At the BEEF-vdW level, PbAtI (space group Cm) shows a PbAt$_{2}$–PbI$_{2}$ mixing energy (P63mc endmembers as reference) of 0.175 meV per atom.